Computed values

C interstitial near SiO₂ on polar-face 4H-SiC, 0.6 Å into the amorphous SiO2 from interface 2, the C face, (000-1), of 4H-SiC against SiO2, bonded to 1 C + 2 O at charge +2, bonded to 1 C + 1 H + 1 O + 1 Si at charge -2 | TASK (remark: one site in one model; includes a wider rearrangement of the stack; the same calculation in HSE06 missed its lab check) | ε(+2/0) − E_VBM, 4H-SiC 0.00 eV